Within ωB97M-V//r2SCAN+rVV10, the reaction O-Ru(C5H5)* + N2H4 → O-Ru(NHNH2)* + CpH (co-reactant's ligand exchange; following O-H* + RuCp2 → O-Ru(C5H5)* + CpH; the grafted Ru is bonded to one O and one OH of the surface) on α-cristobalite SiO₂(101) terminated by 4.9 non-geminal single silanol groups per nm² (1.63 nm² supercell) (remark: r2SCAN+rVV10 missed its lab check on barriers; a spin crossing wasn't calculated) is found to have an activation barrier (largest rise from a minimum to a saddle) of 1.78 eV and a transition-state energy (relative to the separated reactants) of 0.29 eV.